r2SCAN+SOC gives Ca4LaSe5 (I4/mmm) an average DOS within approximately ±0.4 eV of the Fermi level of 0.189 states/eV per atom.
r2SCAN meta-GGA predicts that a neutral H interstitial in Ti2Ir9Ni (P4/mmm) (48-atom cell) has an average DOS within approximately ±0.4 eV of the Fermi level of 0.862 states/eV per atom.
GGA-PBEsol gives Ba₃RuSb₂O₆ (P3̄m1) an average DOS within approximately ±0.4 eV of the Fermi level of 0.399 states/eV per atom.
r2SCAN meta-GGA predicts that RuPb2 (P42/mnm) has an average DOS within approximately ±0.4 eV of the Fermi level of 0.494 states/eV per atom, an arithmetic mean of the Voigt and Reuss shear moduli of 37.47 GPa, an E_VRH of 98.34 GPa and an isotropic Poisson ratio (VRH) of 0.312.
GGA-PBEsol predicts that a Sn-for-Co substitution (Sn_Co) (6-fold site) in Ti₄Co₇Ge₆ (Im3̄m) (site fraction 1/14) has an average DOS within approximately ±0.4 eV of the Fermi level of 0.929 states/eV per atom, a degree of spin polarisation around E_F of 3.16 % and a highest spin magnetic moment among all atomic sites of 0.069 Bohr magnetons.
GGA-PBEsol gives a neutral Ni interstitial (Niᵢ) in PdNiIn₂Bi (P3m1) (30-atom simulation cell) an average DOS within approximately ±0.4 eV of the Fermi level of 0.494 states/eV per atom.
r2SCAN meta-GGA gives a Ti-for-W substitution (Ti_W) (site 1 of 2) in W₄MoC₅ (P6̄m2) (site fraction 1/16) an average DOS within approximately ±0.4 eV of the Fermi level of 0.236 states/eV per atom.
HSE06 hybrid DFT gives IrGaO₄ (I4₁md) an average DOS within approximately ±0.4 eV of the Fermi level of 0.170 states/eV per atom, an arithmetic mean of the Voigt and Reuss shear moduli of 109.9 GPa, an E_VRH of 288.3 GPa, an elastic constant C11 of 485.5 GPa, an elastic constant C12 of 73.34 GPa and an elastic constant C13 of 180.5 GPa.